First-principles data

Formula & Symmetry & Case & Method & Result \\
\hline
Ge (germanium) & Fd3̄m, cubic & Na_i at the 30° Shockley partial, Burgers vector 1/6⟨112⟩, line along ⟨110⟩, glide plane (111), core structure: glide set, with its core atoms paired along the line, one defect per 16.1 Å of line & r2SCAN meta-GGA & nearest-neighbor distance of Na at the dislocation core, charge state +1 2.86 Å; Löwdin charge on Na at the dislocation core in charge state +1 0.78 e; lowest-energy site to core center distance (q = +1) 1.1 Å; percentage excess in Voronoi volume, in the pristine core, at its preferred site in charge state +1 3.4 % \\
GaN & P63mc & Na on Ga's site at the threading edge (a-type) dislocation, Burgers vector 1/3⟨11-20⟩, line along [0001], glide plane (1-100), core structure: 5/7 ring, one defect per 10.4 Å of line & r2SCAN meta-GGA & nearest-neighbor distance of Na at the dislocation core, charge state +1 2.11 Å; Löwdin charge on Na at the dislocation core in charge state +1 0.82 e; Hirshfeld moment on the Na atom at the dislocation core (q = +1) 0.01 Bohr magnetons; lowest-energy site to core center distance (q = +1) 1.3 Å; percentage excess in Voronoi volume, in the pristine core, at its preferred site in charge state +1 13.2 % \\